AgInSe2 (space group R-3m) by HSE06 hybrid DFT → calculated minimum direct energy gap 0.27 eV, calculated E_gap with SO coupling 0.15 eV, calculated SOC-corrected minimum direct gap 0.22 eV; vs observed: AgInSe2 (I-42d): band gap 1.23 eV (approximate); AgInSe2 (chalcopyrite, I-42d): band gap 1.24 eV (direct)
W3P (space group I-42m) by r2SCAN meta-GGA → ε_2^inter(3 eV) 21, ε_2^inter(5 eV) 14
SiTe2 (space group P2_1/c) by r2SCAN+rVV10 → m_dh* 0.50 m₀, effective density of states at the valence band edge at room temperature 8.9e+18 cm^-3, energy separation between the two highest valence bands 0.17 eV
C20H26CoF8N4O10 (space group P-1) by r2SCAN+rVV10 → elastic constant C44 8.5 GPa, elastic constant C55 7.0 GPa, elastic constant C66 7.8 GPa, elastic constant C14 -1.9 GPa, elastic constant C15 -2.0 GPa, elastic constant C16 -2.3 GPa